Calculated properties

Q: What does r²SCAN+U give for monoclinic LiFeF4 (P2/c, no. 13)?
A: The theoretical density is 3.24 g/cm3 and the energy above the lowest-energy combination of other phases is 32 meV atom⁻¹.

Q: What does PBE give for tetragonal CaTiN2 (P4/nmm, no. 129)?
A: The theoretical density is 3.53 g/cm3, the energy above the lowest-energy combination of other phases is -96 meV atom⁻¹ and the E_coh is 5.83 eV atom⁻¹.

When CuSbS2 (Pnma) is measured, the density is 5.01 g/cm³ (chalcostibite, calculated from X-ray cell).
Q: What does r²SCAN+rVV10 give for chalcostibite CuSbS2 (Pnma)?
A: The theoretical density is 5.04 g/cm3, the energy above the lowest-energy combination of other phases is 2 meV atom⁻¹ and the E_coh is 3.60 eV atom⁻¹.

Task: estimate the r²SCAN+rVV10 result for hexagonal CsYO2 (P63/mmc, no. 194).
Answer: theoretical density 5.79 g/cm3, energy above the lowest-energy combination of other phases -61 meV atom⁻¹ and E_coh 5.68 eV atom⁻¹

Task: estimate the r²SCAN+rVV10 result for TlCu2Se2 (I4/mmm).
Answer: theoretical density 7.86 g/cm3, energy above the lowest-energy combination of other phases -51 meV atom⁻¹, E_coh 3.52 eV atom⁻¹ and density of states at the Fermi level 0.43 per eV per atom

Task: estimate the r²SCAN+rVV10 result for RbMo3Te3 (P63/m).
Answer: theoretical density 6.50 g/cm3, energy above the lowest-energy combination of other phases -90 meV atom⁻¹ and E_coh 4.35 eV atom⁻¹

Task: estimate the r2SCAN result for Rb6K3Rh2O9 (P-1).
Answer: theoretical density 3.93 g/cm3, energy above the lowest-energy combination of other phases 93 meV atom⁻¹ and E_coh 3.36 eV atom⁻¹

Task: estimate the PBE result for tetragonal CdB2S4 (I-4, no. 82).
Answer: theoretical density 3.58 g/cm3, energy above the lowest-energy combination of other phases 61 meV atom⁻¹ and E_coh 4.07 eV atom⁻¹